DFT results

With rev-vdW-DF2, we obtain for a single S adatom on bare TaC(100) (remark: not checked against measurements) an adsorption energy from the free atom (negative if bound) of -4.139 eV.
Calculations on a single S adatom on bare NiSi(010), in the setting Pnma, whose b is the shortest axis with r2SCAN+rVV10 (remark: not checked against measurements; probably depends on the cell's size; the thin slab distorts; the surface is metastable, as it has a lower form) yield an adsorption energy from the free atom (negative if bound) of -5.287 eV.
With RPBE, we obtain for a single Sn adatom on θ-TaN(0001), with a full layer of NH in the places of the next N (remark: the same calculation in r2SCAN+rVV10 missed its lab check on metal adatoms; an idealized termination) an adsorption energy from the free atom (negative if bound) of -1.819 eV.
Calculations on a lone Ti ad-atom on Zr(0001) with r2SCAN+rVV10 (remark: this method missed its lab check on metal adatoms; the slab's magnetism may be an artefact) yield an adsorption energy from the free atom (negative if bound) of -3.796 eV.
With HSE06+D3(BJ)//r2SCAN+rVV10, we obtain for the Bi monomer on monolayer MoSe2 (remark: the same calculation in r2SCAN+rVV10 missed its lab check on metal adatoms) an adsorption energy from the free atom (negative if bound) of -0.590 eV.
Calculations on a single Ru adatom on two layers of pseudomorphic Cu on Pt(111) with PBEsol (remark: the same calculation in r2SCAN+rVV10 missed its lab check on metal adatoms; the adatom is metastable, as it's lower once it enters or rearranges the surface; the adatom is partly embedded, or the surface buckles under it; functionals disagree on its spin; the added element's arrangement is assumed) yield an adsorption energy from the free atom (negative if bound) of -4.987 eV.
Calculations on a single Pt adatom on Hf(0001) with PBEsol (remark: the same calculation in r2SCAN+rVV10 missed its lab check on metal adatoms) yield an adsorption energy from the free atom (negative if bound) of -8.090 eV.
With PBEsol, we obtain for Ni/Ir(111) (single adatom, 3% biaxial compression) (remark: the same calculation in r2SCAN+rVV10 missed its lab check on metal adatoms) an adsorption energy from the free atom (negative if bound) of -4.542 eV.
With RPBE, we obtain for a single W adatom on Cu(111) with Cr in a quarter of its top layer (remark: the same calculation in r2SCAN+rVV10 missed its lab check on metal adatoms; functionals disagree on its spin; the added element's arrangement is assumed) an adsorption energy from the free atom (negative if bound) of -4.129 eV.
Calculations on a single Fe adatom on Cl-terminated Si(111) (one Cl per surface Si atom) with r2SCAN+rVV10 (remark: this method missed its lab check on metal adatoms; the adatom is metastable, as it's lower once it enters or rearranges the surface) yield an adsorption energy from the free atom (negative if bound) of -2.877 eV.
Calculations on a lone Ti ad-atom on Fe(100) with RPBE (remark: the same calculation in r2SCAN+rVV10 missed its lab check on metal adatoms; functionals disagree on its spin) yield an adsorption energy from the free atom (negative if bound) of -4.828 eV.
Calculations on a lone Cl ad-atom on Al(100) with PBEsol (remark: not checked against measurements) yield an adsorption energy from the free atom (negative if bound) of -3.679 eV.
Calculations on a single Al adatom on monolayer WSe2 under 3% of biaxial tension with HSE06+D3(BJ)//r2SCAN+rVV10 (remark: the same calculation in r2SCAN+rVV10 missed its lab check on metal adatoms; the program warned about an electronic state; may depend on the cell and k-mesh) yield an adsorption energy from the free atom (negative if bound) of -1.499 eV.
With r2SCAN+rVV10, we obtain for a lone Cl ad-atom on Ni(100) (remark: not checked against measurements) an adsorption energy from the free atom (negative if bound) of -4.265 eV.
With RPBE, we obtain for a lone Nb ad-atom on Ag(100) (remark: the same calculation in r2SCAN+rVV10 missed its lab check on metal adatoms) an adsorption energy from the free atom (negative if bound) of -2.479 eV.
Calculations on a single In adatom on the bare anatase TiO2(101) surface with rev-vdW-DF2 (remark: the same calculation in r2SCAN+rVV10 missed its lab check on metal adatoms) yield an adsorption energy from the free atom (negative if bound) of -2.471 eV.
Calculations on a single Zn atom adsorbed on clean AlN(10-10) with rev-vdW-DF2 (remark: the same calculation in r2SCAN+rVV10 missed its lab check on metal adatoms) yield an adsorption energy from the free atom (negative if bound) of -0.751 eV.
With r2SCAN+rVV10, we obtain for a single W adatom on Ru(0001) with Ir in a quarter of its top layer (remark: this method missed its lab check on metal adatoms; the program warned about an electronic state; the added element's arrangement is assumed) an adsorption energy from the free atom (negative if bound) of -6.752 eV.
Calculations on a lone Sb ad-atom on Zn(0001) with PBEsol (remark: not checked against measurements) yield an adsorption energy from the free atom (negative if bound) of -2.610 eV.
Calculations on an isolated Ge adatom on a 1T-PtS2 monolayer with PBEsol (remark: not checked against measurements) yield an adsorption energy from the free atom (negative if bound) of -2.218 eV.
Calculations on a lone Bi ad-atom on Au(111) with PBEsol (remark: the same calculation in r2SCAN+rVV10 missed its lab check on metal adatoms) yield an adsorption energy from the free atom (negative if bound) of -3.346 eV.
Calculations on one P atom on an otherwise adsorbate-free monoclinic HfO2(-111) slab with rev-vdW-DF2 (remark: not checked against measurements) yield an adsorption energy from the free atom (negative if bound) of -1.996 eV.
Calculations on a lone Ga ad-atom on Pd(111) with PBEsol (remark: the same calculation in r2SCAN+rVV10 missed its lab check on metal adatoms) yield an adsorption energy from the free atom (negative if bound) of -4.478 eV.
Calculations on the Ga monomer on monolayer MoTe2 with PBEsol (remark: the same calculation in r2SCAN+rVV10 missed its lab check on metal adatoms) yield an adsorption energy from the free atom (negative if bound) of -1.462 eV.
With rev-vdW-DF2, we obtain for a single Pt atom adsorbed on clean InAs(110) (remark: the same calculation in r2SCAN+rVV10 missed its lab check on metal adatoms; the adatom is metastable, as it's lower once it enters or rearranges the surface) an adsorption energy from the free atom (negative if bound) of -4.925 eV.
Calculations on a lone Y ad-atom on Rh(110) with r2SCAN+rVV10 (remark: this method missed its lab check on metal adatoms; the slab's magnetism may be an artefact) yield an adsorption energy from the free atom (negative if bound) of -6.859 eV.
Calculations on a single Ni atom on pristine α-Al2O3(0001) with rev-vdW-DF2 (remark: the same calculation in r2SCAN+rVV10 missed its lab check on metal adatoms; the program warned about an electronic state; functionals disagree on its spin) yield an adsorption energy from the free atom (negative if bound) of -1.794 eV.
Calculations on a single P adatom on bare TiN(111), ending in Ti with RPBE (remark: not checked against measurements; the slab's magnetism may be an artefact) yield an adsorption energy from the free atom (negative if bound) of -5.268 eV.
With r2SCAN+rVV10, we obtain for a single Ge adatom on bare NiAl(110) (remark: not checked against measurements) an adsorption energy from the free atom (negative if bound) of -4.159 eV.
With HSE06+D3(BJ)//r2SCAN+rVV10, we obtain for an isolated P adatom on a 1T-HfS2 monolayer (remark: not checked against measurements) an adsorption energy from the free atom (negative if bound) of -1.348 eV.
With HSE06+D3(BJ)//r2SCAN+rVV10, we obtain for a single Bi adatom on diamond(111):H with every top C atom bearing one H (remark: the same calculation in r2SCAN+rVV10 missed its lab check on metal adatoms) an adsorption energy from the free atom (negative if bound) of -0.301 eV.
Calculations on the Ag monomer on monolayer WS2 with r2SCAN+rVV10 (remark: this method missed its lab check on metal adatoms) yield an adsorption energy from the free atom (negative if bound) of -0.704 eV.